{"compound": "amorphous In-Zn oxide (In:Zn = 1:3)", "system": "O atom (bonded to 3 In and 1 Zn; to 3 In and 2 Zn without the defect; 2.98 Å from the defect) at interstitial H (charge -1; as H on metal; nearest metals Zn at 1.7 Å, Zn at 1.7 Å, Zn at 2.9 Å, In at 2.9 Å and Zn at 3.1 Å)", "method": "r²SCAN", "remark": "not checked against measurements; a learned potential made the glass; usually not the lowest form at this charge; without the cell's charged background, about 0.2 eV higher per unit of positive charge; with the core hole its sign may differ", "initial-state O 1s core-level shift (CLS) from the mean O binding energy in the defect-free film [eV]": 0.08, "initial-state ΔBE(O 1s) vs. the same atom without the defect [eV]": -0.07}
{"compound": "α-Al2O3", "space_group": "R-3c", "system": "Fe on Al's site, charge +2, 3 unpaired electrons, no free-carrier scattering, averaged over directions", "method": "HSE06 (partly with r2SCAN force constants) + T-matrix and Boltzmann transport", "remark": "the same calculation in r2SCAN missed its lab check on dopants that give free carriers; the defect's scattering is probably a little low; leaves out scattering by the defect's spin or reorientation", "n_defect for a 10% reduction in κL at 300 K [cm^-3]": 6.2e+19}